Simulation summary

[HSE06] periclase (MgO), Ti(Mg)–Ga(Mg) pair, charge -1, spin 1, about C2v symmetry, nucleus: Mg with 6 O at 2.10 to 2.15 Å, 2.87 Å from the atom with the most spin, mean of 4 alike (remark: the isotropic part lacks core polarization): isotropic ²⁵Mg hyperfine coupling a = 0.44 MHz, axial ²⁵Mg hyperfine coupling b (A∥ = a + 2b) = -0.25 MHz